| formula | symmetry | case | functional | remark | result |
|---|---|---|---|---|---|
| an extra Ge atom in hydrogenated amorphous silicon nitride (SiN:H) with 20% H | - | mean over cells' lowest sites | HSE06 on r²SCAN geometries | not checked against measurements; the glass is a bond-switching model; the guest binds to a flaw of the glass in some cells; a charge between them is left out, as it didn't stay on the guest | transition level ε(2+/4+) measured from the VBM 0.01 eV |
| an O vacancy holding one H in amorphous In-Zn oxide (In:Zn = 1:3) | - | charge +1, with H bonded to Zn at 1.69 Å, In at 1.87 Å, and 2.66 Å from the nearest O | DFT-r2SCAN | a learned potential made the glass; this method's wavenumbers just missed their lab check | maximum harmonic vibrational wavenumber of H 1645 1/cm; net Bader charge of H -0.46 e |
| sapphire (Al₂O₃) | - | Ruᵢ, spin magnetic moments of 0 and 1 μB in charge states +2 and +1, respectively | DD-r²SCAN | such values missed their lab check | photon energy of vertical emission on electron capture at charge +2, if radiative 1.91 eV; optical ionization energy (vertical) for electron detrapping from charge +1 5.55 eV; vertical photoluminescence energy for hole capture at charge +1 4.60 eV; E_abs for hole photoemission to the valence band from q = +2 (vertical) 8.24 eV |
| vacuum-separated ZrO₂ (110) slab containing 8 cation planes and constructed from the non-centrosymmetric orthorhombic structure (space group Pca2_1) | - | polar axis: c, adsorbate: O as peroxide, atoms added per face per cell: 3, cell area: 37 Å² | r²SCAN+rVV10 | not checked against measurements; the k-mesh can miss a band edge | energy from the valence band maximum to the vacuum level (average of both surfaces) 7.22 eV; depth of the conduction band minimum below the vacuum level, averaged over both faces 3.85 eV; calculated band gap Eg (counting any surface states) 3.37 eV |
| helium–lutetium neutral-atom pair in isolation | - | most stable electronic state found within the spin-unrestricted approach | scalar-relativistic r²SCAN | - | 2M_S at R = 2 Å 1; 2M_S at R = 2.2 Å 1; 2M_S at R = 2.4 Å 1; 2M_S at R = 2.6 Å 1; 2M_S at R = 2.8 Å 1; 2M_S at R = 3 Å 1 |
| gaseous Zr(OtBu)⁺ | - | triplet, cation of: (tert-butoxo)zirconium | r²SCAN-D4//ωB97X-D3(BJ) | the singlet is spin-contaminated, so the true gap is probably about twice this | ΔE_elec(singlet − triplet) 0.21 eV |
| Al | Fm-3m | substitutional Au solute on the Al site at a coherent (111) twin boundary | r²SCAN (VASP) | - | Bader charge on Au at the site closest to the fault plane -2.4 e; closest gold–aluminum contact at the position nearest the plane of the fault 2.824 angstrom; off-site shift Δr(Au) at the site closest to the fault 0.00 angstrom; QTAIM charge of Au at a site remote from the fault -2.4 e; shortest Au–Al bond length far from the fault 2.823 angstrom; distance of the Au atom from its ideal site in the bulk-like region far from the fault 0.00 angstrom |
| diamond-cubic Ge | Fd-3m | interstitial F next to interstitial H, at the measured lattice, charge 0, C3v symmetry, local vibrational mode: the 3rd highest of 3, a bend or wag of H across its bonds to Ge and Ge, 2-fold degenerate | DFT-r2SCAN | the structure may be metastable in r2SCAN | kinetic energy distribution (KED) fraction for the H atom in the defect 0.91 |
| gas-phase reaction GaMe2(NiPr2) → GaMe2(NHiPr) + propene | - | - | PBE0-D3(BJ) | - | modulus of the imaginary harmonic frequency of the transition structure 1195 1/cm; transition-state C-H bond length (bond being broken) 1.663 angstrom; transition-state N-C bond length (bond being broken) 1.545 angstrom; forming N-H bond length in the transition state 1.171 angstrom |
| monoclinic HfO2 | P21/c | C on O's site next to W on Hf's site, charge 0, at a 3-fold site of O, C1 symmetry, local vibrational mode: the only one, mainly a stretch of W-C | DFT-r2SCAN | - | kinetic energy distribution (KED) fraction for the C atom in the defect 0.94; kinetic energy fraction of the mode localized on a W neighbor at 1.77 Å from the defect C 0.03 |
| bulk ZnCl₂ crystal | Pna21 | etch reaction ZnCl2(s) + HCOOH(g) → ZnCl(HCOO)(g) + HCl(g) | HSE06-D3(BJ)//r²SCAN+rVV10 | only r2SCAN+rVV10 has a lab check's verdict | overall reaction energy, normalised to the number of atoms removed 2.14 eV |
| α-cristobalite SiO2(101) with 4.9 F per nm² | - | etch step F2(g) → 2 F (near the surface, with no covalent bond to it), with none of the surface's bonds parted, where F isn't free, but shares its unpaired electron with O, 2.0 Å away (the first reaction of F2 near the Si-O back bond of (*O)SiF3; once the site has reacted with 2 HF), 1.63 nm² cell | transition-state theory on HSE06-D3(BJ)//r²SCAN+rVV10 | r2SCAN+rVV10 missed its lab check on barriers; a spin crossing wasn't calculated; another bond may react more easily; its electronic state is in doubt | lg(r/s⁻¹) per free surface site at 25 °C, starting from the gas at a pressure of 1 Torr -17.8; lg(r/s⁻¹) per free surface site at 250 °C, starting from the gas at a pressure of 1 Torr -8.9; lg(r/s⁻¹) per free surface site at 600 °C, starting from the gas at a pressure of 1 Torr -3.9 |
| amorphous InGaZnO_x (In/Ga/Zn molar ratio 3/1/2) | - | In atom (bonded to 5 O and 1 H; to 6 O without the defect; 2.02 Å from the defect) at an O vacancy holding one H (charge +1; as H on metal; the missing O was bonded to 3 In; nearest metals In at 2.0 Å, In at 2.0 Å, In at 2.2 Å, Ga at 3.5 Å and Zn at 3.7 Å) | HSE06 on r²SCAN geometries | such values missed their lab check, which had only other elements; a learned potential made the glass; the sign means little, as η is near 1 | C_Q (e²qQ/h) of ¹¹⁵In 122 MHz |
| amorphous InGaZnO_x (In/Ga/Zn molar ratio 4/1/1) | - | O atom (bonded to 3 In and 1 Zn; 3.22 Å from the defect) at interstitial H (charge +1; as a hydroxyl; nearest metals Ga at 2.4 Å, In at 2.7 Å, In at 2.7 Å, Ga at 2.9 Å and Ga at 3.1 Å) | DFT-r2SCAN | such values missed their lab check; a learned potential made the glass | ¹⁷O quadrupolar coupling constant C_Q 3.06 MHz; electric field gradient asymmetry parameter 0.49 |
| monoclinic (P21/c) HfO2 with In on 12.5% of the cation sites and compensating vacancies on 3.12% of the O sites | - | stress-free, one quasi-random Hf28In4O62 cell | DFT-HSE06 | not checked against measurements | calculated band gap Eg (counting any defect levels) 5.21 eV |
| beryllium–iodine neutral-atom pair in isolation | - | lowest-lying state found, classical elastic scattering, repulsive part of the interaction, vs. relative kinetic energy | scalar-relativistic LDA | not checked against measurements; the basis may hold a barely bound electron too tightly | momentum transfer cross-section σmt at a collision energy of 3000 eV 0.255 Å² |